First-principles data

r2SCAN run on Zr5Ge2As2 [Cmce] finished: absorption cross section per unit volume of a small sphere in water from 400 to 700 nm = 15 μm²/μm³, absorption cross section per unit volume of a small sphere in water from 700 to 1350 nm = 6.0 μm²/μm³
r2SCAN+rVV10 run on Ca4GeBr4 [C2/m] finished: average partial charge on calcium by Bader partitioning = 1.45 e, average partial charge on germanium by Bader partitioning = -2.39 e, average partial charge on bromine by Bader partitioning = -0.85 e
r2SCAN+U run on Ca2CuIrO6 [C2/m] finished: magnetization M = 0.0 μ_B/atom
r2SCAN run on La2Ga3Si [Pmm2] finished: stiffness coefficient c44 = 63.8 GPa, stiffness coefficient c55 = 70.3 GPa, stiffness coefficient c66 = 64.9 GPa
r2SCAN+rVV10 run on BaCeAg2Cl8 [P-1] finished: occupied Ce 4f band center relative to the valence band maximum = -1.49 eV, 3p-projected electron count per Cl site in the occupied bands = 5.5, occupied Cl 3p band center relative to the valence band maximum = -2.50 eV
r2SCAN run on HfIrGa [Pnma] finished: L* (CIELAB colour) = 74, CIE 1976 a* coordinate = 4, b* coordinate in CIELAB colour space = -3, CIELAB chroma = 5
r2SCAN shifted to the HSE06 gap run on YCrNpO6 [P-31c] finished: photon energy hν at the 1 per micron onset of direct absorption = 3.10 eV, calculated offset of the absorption onset above the band gap = 0.16 eV, photon energy hν at the 10 per micron onset of direct absorption = 3.35 eV, absorption coefficient at 589 nm from direct transitions = 0.00 per μm, ideal PCE at 0.5 μm absorber thickness (direct transitions only) = 3.4 %
r2SCAN run on Sc2VInN [P4/mmm] finished: magnetization M = 0.0 μ_B/atom
r2SCAN run on ScMgHfAg [P4mm] finished: imaginary part of the interband dielectric function at 3 eV = 9.4, imaginary part of the interband dielectric function at 5 eV = 4.2
r2SCAN shifted to the HSE06 gap run on Sr3Si4 [P42/mnm] finished: n(E ⊥ c) at 589 nm = 3.73, refractive index n in the crystallographic c direction at λ = 589 nm = 3.69
r2SCAN+rVV10 run on Ca4BiSbI2 [P2/m] finished: E above hull = 23 meV/atom, atomisation energy per atom = 3.56 eV/atom, density ρ = 4.47 g/cm^3, DFT+SOC formation energy = -1.403 eV/atom
r2SCAN run on ZrPdAuGa [F-43m] finished: L* (CIELAB colour) = 75, CIE 1976 a* coordinate = 2, b* coordinate in CIELAB colour space = 8, CIELAB chroma = 8
r2SCAN run on Mg4RhAu3 [P4/mmm] finished: D(EF) = 0.28 per eV per atom
r2SCAN + spin-orbit coupling run on C17H16N4O2 [P-1] finished: VB spin splitting = 0.00 meV, valence-band spin-splitting strength αv = 0.00 eV Å, conduction band spin-splitting energy = 0.00 meV, conduction band spin splitting parameter αc = 0.00 eV Å
r2SCAN+rVV10 shifted to the HSE06 gap run on C17H10ClF4N3 [P-1] finished: long-wavelength refractive index = 1.76, ε_inf = 3.09, refractive index at a wavelength of 589 nm = 1.81, zero-frequency electronic birefringence Δn(0) = 0.261, 589 nm birefringence = 0.304, Abbe coefficient = 20
r2SCAN run on ScZnAl2 [Cmcm] finished: nearest-neighbour spacing d(Al–Al) = 2.74 Å, minimum Zn–Al interatomic distance = 2.78 Å, minimum Sc–Zn interatomic distance = 2.87 Å